{"formula": "Ti2CdC", "sg": "P63/mmc, no. 194", "xc": "DFT (PBEsol)", "G-modulus [GPa]": 65, "elastic modulus [GPa]": 166}
{"formula": "LaRh3O6", "sg": "C2/m, no. 12", "xc": "r2SCAN meta-GGA", "G-modulus [GPa]": 62, "elastic modulus [GPa]": 162}
{"formula": "LaNiSi", "sg": "I41md, no. 109", "xc": "r2SCAN meta-GGA", "G-modulus [GPa]": 34, "elastic modulus [GPa]": 91}
{"formula": "MgHfGa2", "sg": "P4/mmm, no. 123", "xc": "DFT (PBEsol)", "G-modulus [GPa]": 61, "elastic modulus [GPa]": 151}
{"formula": "WAl2C2", "sg": "P-6m2, no. 187", "xc": "r2SCAN meta-GGA", "G-modulus [GPa]": 114, "elastic modulus [GPa]": 288}
{"formula": "CaLaO(O2)F", "sg": "Cm, no. 8", "xc": "r2SCAN meta-GGA", "G-modulus [GPa]": 38, "elastic modulus [GPa]": 101}
{"formula": "SrCa3Sb4S8F4", "sg": "P1, no. 1", "xc": "r2SCAN+rVV10", "G-modulus [GPa]": 16, "elastic modulus [GPa]": 40}
{"formula": "AgI (silver iodide)", "sg": "F-43m, no. 216", "measured": "AgI (wurtzite, P63mc): shear modulus 4.39 GPa (298 K, Hill average of measured single-crystal constants, ultrasonic pulse); AgI (β, P63mc): Young's modulus 12 GPa", "xc": "r2SCAN+rVV10", "G-modulus [GPa]": 4, "elastic modulus [GPa]": 12}
{"formula": "PtSiS3", "sg": "C2/m, no. 12", "xc": "r2SCAN+rVV10", "G-modulus [GPa]": 14, "elastic modulus [GPa]": 37}
{"formula": "NaSrTa2O6", "sg": "R-3, no. 148", "xc": "DFT (PBEsol)", "G-modulus [GPa]": 85, "elastic modulus [GPa]": 216}
{"formula": "ScZr2N3", "sg": "P63mc, no. 186", "xc": "r2SCAN meta-GGA", "G-modulus [GPa]": 172, "elastic modulus [GPa]": 418}
{"formula": "MnBeB3", "sg": "P2/m, no. 10", "xc": "r2SCAN meta-GGA", "G-modulus [GPa]": 200, "elastic modulus [GPa]": 468}